Computed values

| Compound | Space group | System | Functional | Result |
|---|---|---|---|---|
| ruthenium cadmium phosphide (Ru6Cd5P) | Immm | - | rev-vdW-DF2 | electronic DOS in a window of about ±0.4 eV centered on the Fermi energy 1.107 states/eV per atom; spin polarization near E_F -2.13 %; maximum site-projected spin moment 0.506 μB |
| gallium vanadium selenide (GaVSe4) | Pnc2 | - | DFT-LDA | electronic DOS in a window of about ±0.4 eV centered on the Fermi energy 0.588 states/eV per atom |
| intermetallic YZrTiNi9 | R3m | +2% equibiaxial strain in (0001) | GGA-PBEsol | electronic DOS in a window of about ±0.4 eV centered on the Fermi energy 1.102 states/eV per atom; E_strained − E_unstrained 10.60 meV atom⁻¹; average in-plane normal stress (+ tensile, − compressive) 6.297 GPa |
| Cu4PbSiS4Se2 | Cm | -1.2% biaxial strain in the (001) plane | GGA-PBEsol | electronic DOS in a window of about ±0.4 eV centered on the Fermi energy 0.324 states/eV per atom; E_strained − E_unstrained 2.048 meV atom⁻¹; average in-plane normal stress (+ tensile, − compressive) -1.401 GPa |
| ordered Ti0.5Zr0.5N | C2/m | - | GGA-PBEsol | electronic DOS in a window of about ±0.4 eV centered on the Fermi energy 0.381 states/eV per atom |
| TaNbCo4 | P63mc | spins ferromagnetic | WC | electronic DOS in a window of about ±0.4 eV centered on the Fermi energy 1.444 states/eV per atom; spin polarization near E_F -2.84 %; maximum site-projected spin moment 0.190 μB |
| Ba2CuNi3P8 | P-4m2 | - | DFT-LDA | electronic DOS in a window of about ±0.4 eV centered on the Fermi energy 0.317 states/eV per atom |
| intermetallic Cu4Cd3SnBi4 | P-43m | - | vdW-DF3-opt1 | electronic DOS in a window of about ±0.4 eV centered on the Fermi energy 0.353 states/eV per atom |
| iridium cobalt nickel silicide (IrCoNi2Si8) | R-3m | at 6 GPa | GGA-PBEsol | electronic DOS in a window of about ±0.4 eV centered on the Fermi energy 0.196 states/eV per atom |
| ruthenium cobalt nickel silicide (RuCoNi2Si8) | R-3m | at 6 GPa | HISS | electronic DOS in a window of about ±0.4 eV centered on the Fermi energy 0.184 states/eV per atom |
| ordered In2.5Al0.5N2Sb | P3m1 | - | OFR2 | electronic DOS in a window of about ±0.4 eV centered on the Fermi energy 0.252 states/eV per atom |
| ruthenium oxide (Ru9O10) | P-1 | - | vdW-DF-C09 | electronic DOS in a window of about ±0.4 eV centered on the Fermi energy 0.812 states/eV per atom |
| lanthanum iridium silicide (LaIrSi) | P2_13 | - | GGA-PBEsol | electronic DOS in a window of about ±0.4 eV centered on the Fermi energy 0.404 states/eV per atom |
| manganese selenide (Mn3Se4) | Fd-3m | - | MS2 | electronic DOS in a window of about ±0.4 eV centered on the Fermi energy 0.417 states/eV per atom; spin polarization near E_F 85.00 %; maximum site-projected spin moment 4.215 μB |
| intermetallic ScTiHf2Pd12 | I4/mmm | ε_[100] = -1%, uniaxial | WC | electronic DOS in a window of about ±0.4 eV centered on the Fermi energy 0.162 states/eV per atom |
| intermetallic MnCoNi14 | Amm2 | ε_[010] = -3.6%, uniaxial | HSE | electronic DOS in a window of about ±0.4 eV centered on the Fermi energy 0.299 states/eV per atom; spin polarization near E_F -26.16 %; maximum site-projected spin moment 3.793 μB |